Computed values

| Crystal | Case | Method | Result |
|---|---|---|---|
| InS | P_{S} center in a sheet, dopant: P, 5.56% | PBEsol | thickness between the outermost atoms 5.167 Å; average distance from the dopant site to its 3 nearest neighbors 2.488 Å; areal strain based on area per atom 1.222 % |
| SnO | neutral Sn vacancy in a sheet, 36-atom cell | PBEsol | thickness between the outermost atoms 2.442 Å; mean outward NN displacement Δr around the defect 0.275 Å; greatest distance moved by any host atom 0.277 Å |
| BiInSe₃ | neutral V_{Se} center (next to 3 Bi and 3 In) in a sheet, calculated in a cell of 35 atoms | PBEsol | thickness between the outermost atoms 6.766 Å; mean outward NN displacement Δr around the defect -0.030 Å; greatest distance moved by any host atom 0.271 Å |
| Sn₂SeS₃ | neutral V_{S} center in a sheet, calculated in a cell of 36 atoms | PBE | thickness between the outermost atoms 3.558 Å; mean outward NN displacement Δr around the defect 0.129 Å; greatest distance moved by any host atom 0.584 Å |
| HfTiS₄ | neutral V_{Ti} center in a sheet, calculated in a cell of 36 atoms | PBE | thickness between the outermost atoms 3.439 Å; mean outward NN displacement Δr around the defect 0.085 Å; greatest distance moved by any host atom 0.333 Å |
| TaNbS₂Se₂ | neutral Se_{S} center in a sheet, calculated in a cell of 36 atoms | PBEsol | thickness between the outermost atoms 3.429 Å; mean outward NN displacement Δr around the defect -0.008 Å; greatest distance moved by any host atom 0.050 Å |
| MoS₂ | Fe_{Mo} center in a sheet, dopant: Fe, 25% | LDA | thickness between the outermost atoms 3.140 Å; average distance from the dopant site to its 6 nearest neighbors 2.296 Å; areal strain based on area per atom -0.819 % |
| Ge₂SSe | neutral V_{Se} center in a sheet, calculated in a cell of 32 atoms | PBEsol | thickness between the outermost atoms 2.538 Å; mean outward NN displacement Δr around the defect -0.410 Å; greatest distance moved by any host atom 0.613 Å |